Computed values

LaH₂Br [R3̄m]; SCAN+rVV10; hole eff. mass (directional harmonic avg.) 0.558 m₀
Li2SrOsO6 [Fm-3m]; DFT-PBEsol (remark: doubtful); hole eff. mass (directional harmonic avg.) 2.825 m₀
CdSb₂S₄ [C2/m]; HSE06+D3(BJ); hole eff. mass (directional harmonic avg.) 0.611 m₀; VRH shear modulus G 16.31 GPa; Hill-averaged Young's modulus 42.53 GPa; maximum phonon frequency at Γ (simulation cell) 339.6 cm-1; Poisson's ratio (Voigt–Reuss–Hill average) 0.303
SnPtO₄ [Fdd2]; WC (remark: doubtful); hole eff. mass (directional harmonic avg.) 2.649 m₀
Na₄AuI₂Cl [P2/m]; r2SCAN+D4; hole eff. mass (directional harmonic avg.) 0.812 m₀; maximum phonon frequency at Γ (simulation cell) 198.3 cm-1
Sc₂B₂O₄SeS [Cm]; DFT-PBEsol (remark: doubtful); hole eff. mass (directional harmonic avg.) 0.759 m₀
AgGa5S4Se4 [P-42m]; DFT-PBEsol; hole eff. mass (directional harmonic avg.) 0.729 m₀; VRH shear modulus G 19.98 GPa; Hill-averaged Young's modulus 51.51 GPa; C11 65.96 GPa; C12 42.04 GPa; C13 27.54 GPa
NaScTe₂ [P3̄m1]; TASK; hole eff. mass (directional harmonic avg.) 0.336 m₀
HfV₃S₆ [R3̄]; DFT (LDA); hole eff. mass (directional harmonic avg.) 1.794 m₀
Sr₂Sc₂O₅ [P4/mmm]; r2SCAN+D3(BJ); hole eff. mass (directional harmonic avg.) 1.171 m₀
Cd₄Mg₂Se₅Te [Cm]; r2SCAN-L; hole eff. mass (directional harmonic avg.) 0.413 m₀
CdSn₂O₂Br₂ [C2/m]; HLE17; hole eff. mass (directional harmonic avg.) 1.541 m₀